{"compound": "hydroxylated wurtzite-phase ZnO(101̄0) carrying 3.0 terminal and 3.0 bridging OH with 3.0 co-adsorbed H₂O per nm²", "system": "surface O atom (bonded to Zn, and to Si of the adsorbate; accepting 2 H bonds from O; 0.1 Å above the adsorbate-free surface's top heavy atom) beside the adsorbed product of the step O-H* + SiH2Cl2 → O-SiH2Cl* + HCl, coverage = 0.75/nm2", "method": "r2SCAN+rVV10", "remark": "the product may have lower forms", "oxygen–zinc bond length [angstrom]": 1.95, "r(O_surf–Si_ads) [angstrom]": 1.61, "closest H···acceptor contact distance in hydrogen bonds received from O–H groups [angstrom]": 1.79}